Calculated properties

calcium iridium silver carbide (Ca2IrAgC) (P4/mmm), neutral missing C atom, 30-atom simulation cell by r2SCAN => N(E) within ~0.4 eV of EF 0.396 states/eV per atom
fluorite-type UN2, (111)-oriented surface, t_film = 12.1 Å by HSE06 => calculated minimum direct band gap 1.793 eV
Pd-Au-Sn compound PdAu2Sn3 (R-3c), substitutional Ga on the Sn site, 16.7% Ga-doped by PBEsol => N(E) within ~0.4 eV of EF 0.372 states/eV per atom
Pd-Ni-In compound PdNiIn3 (P-3m1), (10-10)-oriented surface, t_film = 11.5 Å by HISS => work function 4.50 eV
Mg-Y compound Mg5Y (P4/mmm), (101)-oriented surface, t_film = 10.0 Å by PBEsol => surface formation energy 0.94 J/m^2
TiAg2Al9 (P4/mmm), Ga substituting for Al (site 4 of 4), 5.56% Ga by r2SCAN => N(E) within ~0.4 eV of EF 0.382 states/eV per atom
Ga8P5Sb3 (Pm), neutral antisite Ga on the P sublattice (site 4 of 5), 32 atoms per supercell, pure elements as reference by HSE06 (remark: doubtful: it includes the strain energy of another functional's geometry) => formation energy 2.43 eV
cobalt gold nitride (Co3AuN) (Pm-3m), neutral missing Co atom, 35-atom simulation cell by r2SCAN => avg. 1NN radial relaxation around the defect (+ outward, − inward) 0.030 Å, largest displacement magnitude among host-lattice atoms 0.053 Å
Ti-Pd compound TiPd2 (I4/mmm) by HSE12s => N(E) within ~0.4 eV of EF 0.449 states/eV per atom
copper zinc gallium selenide (CuZnGaSe3) (Cm), substitutional In on the Zn site, 1 of 6 replaced by PET-OMat-S (machine-learned potential) => substitution energy E_sub 0.83 eV
hafnium niobium tungsten carbide (HfNb3WC5) (R3m), substitutional Zr on the Hf site, 1 of 4 replaced by r2SCAN (remark: doubtful: the cells may differ in a second way, such as a distortion that only some of them made, so their differences needn't come from the stated change) => substitution energy E_sub 0.10 eV
Zr3Pd4P4 (Immm), Te substituting for P (8-fold site), 1 in 12 by r2SCAN+SOC => N(E) within ~0.4 eV of EF 0.375 states/eV per atom